{"compound": "orthorhombic Sn4C2PSe", "space_group": "Amm2", "method": "HSE12", "N(E) within ~0.4 eV of EF [states/eV per atom]": 0.149}
{"compound": "L12 TaRh3", "space_group": "Pm-3m", "system": "substitutional Mo impurity at the Ta site (MoTa), 1 in 8", "method": "r²SCAN", "N(E) within ~0.4 eV of EF [states/eV per atom]": 0.571}
{"compound": "post-perovskite calcium iridate", "system": "substitutional S impurity at the O site (SO) (4-fold site), 1 in 18", "method": "PBEsol", "substitutional energy [eV]": 3.18}
{"compound": "hexagonal Ca5Ir3O12", "space_group": "P-62m", "system": "substitutional H impurity at the O site (HO) (5-fold site), 1 in 24", "method": "PBEsol", "substitutional energy [eV]": 2.38}